Q: What does PBEsol on rescaled r²SCAN geometries give for a freestanding 0.21 nm thick membrane with (100) surface orientation, made of dimolybdenum nitride (Mo2N) (space group I4_1/amd) (1 monolayer) (remark: this method missed its lab check on elements' work functions)?
A: The work function is 4.91 eV.

Q: What does rev-vdW-DF2 give for adsorbed N(CH3)2 on the Al/Ru-terminated (110) surface of RuAl (A = 1.01 nm²) (remark: at best metastable in rev-vdW-DF2; a forced packing, past saturation)?
A: The electron work function at a surface coverage of 7.9 nm⁻² is 2.75 eV and the adsorbate Bader charge, averaged over the adlayer, at 7.9 adsorbates/nm² is -0.73 e.

Q: What does rev-vdW-DF2//r²SCAN+rVV10 give for C54-TiSi2(001), restructured from the clean surface, after adsorbing 5.1 Br per nm² (cell area 1.57 nm²) (remark: a rebuilt layer, which a real surface needn't reach)?
A: The work function is 5.66 eV and the work function change relative to the unmodified surface is 1.07 eV.

Q: What does RPBE on rescaled r²SCAN geometries give for a freestanding [2-1-10]-oriented nanowire, 1.35 nm in diameter, of Al3Ir (space group P6_3/mmc) (Al30Ir10 per period, 40 atoms in total) (remark: this method missed its lab check on elements' work functions)?
A: The work function is 4.33 eV.